Computed values

According to r2SCAN meta-GGA, Ba2Pd5As4 in Fmmm has an average Bader volume per Ba atom of 27.1 Å3, an average Bader volume per Pd atom of 20.2 Å3 and an average Bader volume per As atom of 20.8 Å3.

At the r2SCAN meta-GGA level, monoclinic CaRuN$_3$ in #10 shows an average Bader volume per Ca atom of 11.9 Å3, an average Bader volume per Ru atom of 15.9 Å3 and an average Bader volume per N atom of 11.9 Å3.

At the r2SCAN meta-GGA level, orthorhombic Mn$_5$B$_6$ in #65 shows an average Bader volume per Mn atom of 8.8 Å3 and an average Bader volume per B atom of 7.7 Å3.

According to r2SCAN meta-GGA, trigonal Au$_7$P$_{10}$I in #162 has an average Bader volume per Au atom of 24.6 Å3, an average Bader volume per P atom of 16.6 Å3 and an average Bader volume per I atom of 37.4 Å3.

At the r2SCAN meta-GGA level, cubic La$_6$Mg$_{23}$Ru in #225 shows an average Bader volume per La atom of 29.0 Å3, an average Bader volume per Mg atom of 24.7 Å3 and an average Bader volume per Ru atom of 31.3 Å3.

At the r2SCAN meta-GGA level, orthorhombic LaCo$_6$Zn$_6$ in #71 shows an average Bader volume per La atom of 19.6 Å3, an average Bader volume per Co atom of 13.3 Å3 and an average Bader volume per Zn atom of 13.8 Å3.

At the r2SCAN+U level, orthorhombic perovskite CaCoO$_3$ shows an average Bader volume per Ca atom of 11.0 Å3, an average Bader volume per Co atom of 7.1 Å3 and an average Bader volume per O atom of 11.9 Å3.

At the r2SCAN meta-GGA level, orthorhombic KCuPuS$_3$ in #63 shows an average Bader volume per K atom of 21.3 Å3, an average Bader volume per Cu atom of 13.3 Å3, an average Bader volume per Pu atom of 18.6 Å3 and an average Bader volume per S atom of 29.8 Å3.